DFT results

- dissociation of adsorbed HCHO into adsorbed HCO and H on Mo(110) with 1.7 preadsorbed ethylbenzene molecules per nm², 1.75 nm² cell, PhEt: ethylbenzene: rev-vdW-DF2 (remark: the search may have missed a lower arrangement of the layer) TS C···H distance (bond cleavage) 1.59 Å, rigid-slab imaginary frequency at the first-order saddle point, given as a positive number 965 cm-1, net adsorbate charge at the transition state from Bader analysis -1.21 e, ΔZPE‡ (forward) -0.12 eV
- wurtzite AlN [P63mc], Hf on Al's site next to a vacancy of N, net spin 1 μB at charge +3 and 0 μB at charge +2: DD-r2SCAN (remark: the pair isn't bound at some charges) offset ΔQ of the potential energy curve minima for charge states +3 and +2 3.07 amu^½ Å, ΔR_max between charge states +3 and +2 0.48 Å
- hexagonal La2O3 [P-3m1], Hf on La's site next to interstitial O, charge 0, spin 1/2, about Cs symmetry, nucleus: Hf with 5 O at 2.00 to 2.11 Å, part of the defect, 3.32 Å from the atom with the most spin: HSE06 hybrid DFT (remark: this charge is never the stable one; the isotropic part lacks core polarization) ¹⁷⁷Hf HFC principal value Aii (lowest in magnitude) -5.04 MHz, ¹⁷⁷Hf principal hyperfine coupling constant (middle by magnitude) -10.2 MHz, principal component of A(¹⁷⁷Hf) with the largest absolute value -11.0 MHz
- amorphous Ga-Zn mixed oxide with a molar Ga-to-Zn ratio of 1:2, O atom (bonded to 4 Zn; 3.16 Å from the defect) at an O vacancy holding two H (charge +2; as one H on metal and a hydroxyl; the missing O was bonded to 4 Zn; nearest metals Zn at 1.8 Å, Zn at 1.9 Å, Zn at 2.1 Å, Zn at 2.4 Å and Zn at 3.4 Å): r2SCAN meta-GGA (remark: not checked against measurements; a learned potential made the glass; without the cell's charged background, about 0.2 eV higher per unit of positive charge; with the core hole its sign may differ) initial-state O 1s core-level shift (CLS) from the mean O binding energy in the defect-free film 0.74 eV, O 1s binding energy shift without final-state effects, relative to the same atom in the absence of the defect -0.07 eV
- gas-phase reaction HfCpCl3 + Si(OCH3)(OSiH3)3 → Hf(CH3O)Cl3 + Si(OSiH3)3(cyclo[CHCHCHCHCH]), second reactant: a molecular model of a methoxy group; surface modeled: silica: PW6B95-D3(BJ)//ωB97X-D3(BJ) (remark: not checked against measurements; another of the model's groups binds in the highest saddle, which may lie too low) activation enthalpy at 298 K relative to the separated reactants on the singlet surface 107.3 kJ mol⁻¹
- zinc blende gallium monoarsenide [No. 216], defect pair of antisite Ga on the As sublattice and Te incorporated on the As sublattice, ground-state configuration in each charge state: HSE06 hybrid DFT (0/-1) charge transition level above the VBM at -1.5% hydrostatic volume change 0.541 eV, (0/-1) charge transition level above the VBM at +1.5% hydrostatic volume change 0.533 eV, Ev-referenced 0/-1 charge-state transition energy at -2% biaxial strain in the (001) plane, most favourable orientation 0.518 eV, Ev-referenced 0/-1 charge-state transition energy at +2% biaxial strain in the (001) plane, most favourable orientation 0.433 eV, CTL (0/-1) from the valence band edge at -1% strain, [110] uniaxial loading, most favourable orientation 0.519 eV, CTL (0/-1) from the valence band edge at +1% strain, [110] uniaxial loading, most favourable orientation 0.519 eV
- reaction Ru(Me-amd)2(CO)2* → Ru(Me-amd)2(CO)* + CO* on Ru(0001) precovered with 4.4 C2H5 per nm², 1.59 nm² cell, Me-amd: N,N'-dimethylacetamidinate: r2SCAN+rVV10//rev-vdW-DF2 (remark: the same calculation in rev-vdW-DF2 missed its lab check on clean surfaces' barriers; the barrier may be too high, as the path starts above the reactants' lowest state; the layer rearranges into a higher form than its reference, and a lower one may exist; the search may have missed a lower arrangement of the layer) apparent activation energy relative to the gas-phase reactant -1.96 eV
- α-aluminum(III) oxide, C incorporated on the Al sublattice, total magnetization (μB): 0 for q = -1, 1 for q = -2, metastable minimum for q = -1: HSE06 hybrid DFT (remark: it has rearranged away from the named sites; one charge is never the lowest (negative U); such energies were too low in their lab check) vertical emission energy for recombination of a conduction band electron with the defect in charge state -1 0.30 eV, E_abs for electron photoemission to the conduction band from q = -2 (vertical) 5.14 eV, vertical transition energy for radiative hole capture, initial charge state -2 2.98 eV, vertical photoionization energy for hole emission from charge state -1 7.82 eV